L10 PdPt by SOGGA -> mean density of states in a window of roughly ±0.2 eV centred on EF 1.784 states/eV per atom, mean carrier speed at the Fermi energy 3.515 10⁵ m/s, Drude ħω_p (rms average over x, y and z) 7.954 eV, Drude plasma frequency for light polarized in the basal plane 8.082 eV, intraband plasma energy for polarisation parallel to the c axis 7.693 eV, orientationally averaged ρλ figure of merit 3.947 10⁻¹⁶ Ω m²
Hf3S2Se3Te in P3m1 by HSE12s+SOC -> mean density of states in a window of roughly ±0.2 eV centred on EF 0.153 states/eV per atom
rock-salt cadmium oxide, biaxially strained by -1.2% in the (001) plane by WC -> mean density of states in a window of roughly ±0.2 eV centred on EF 0.171 states/eV per atom, mean carrier speed at the Fermi energy 2.323 10⁵ m/s
Al2PtIr in Cmme, with the lattice vectors of IrCuAl2 by r²SCAN -> mean density of states in a window of roughly ±0.2 eV centred on EF 0.407 states/eV per atom